Computed values

compound; symmetry; system; theory; remark; result
CsNbS₂; No. 187; -; MACE-MPA-0+D3(BJ) (machine-learned potential); -; bulk elastic modulus 89 GPa
Ga₄Al₃P₃Sb₄; No. 160; +2.25% shear strain between [0001] and [1-100]; r2SCAN meta-GGA; -; minimum optical phonon frequency ω_min at the Γ point (imaginary modes negative) 32.09 cm-1
LiLuZn; P-62m; -; DFT (PBEsol); -; mean atomic volume 19.3 Å³ per atom
Ba2SrH3O3Br3; R3; -; DFT (PBEsol); -; "average ε∞ 3.340; directionally averaged long-wavelength refractive index 1.828; refractive index difference ne − no -0.055"
wurtzite MgTe; -; -; PET-OMAD-S (machine-learned potential); without LO-TO splitting; maximum zone-center phonon frequency (no LO-TO splitting) 259 cm-1
half-Heusler MnCoTe; -; +3% uniaxial strain along [111]; DFT (PBEsol); -; minimum optical phonon frequency ω_min at the Γ point (imaginary modes negative) 177.4 cm-1
LaPdAu₂; No. 160; -; DFT (PBEsol); -; mean atomic volume 21.4 Å³ per atom
YTiHfIr₂; No. 119; -; PET-OMat-S (machine-learned potential); -; minimum optical phonon frequency ω_min at the Γ point (imaginary modes negative) 79.17 cm-1